{"compound": "α-GaN", "system": "interstitial Fe atom, charge +2, spin 2, about Cs symmetry, nucleus: Ga with 4 N at 1.84 to 2.20 Å and 1 Fe at 2.31 Å, 2.31 Å from the atom with the most spin", "method": "r2SCAN on HSE06 geometries", "remark": "the isotropic part lacks core polarization; in a test radical the isotropic part was over 25% off the all-electron value", "A_iso(⁶⁹Ga) [MHz]": -31.1, "b(⁶⁹Ga) (axial hf term, A∥ = a + 2b) [MHz]": 0.41}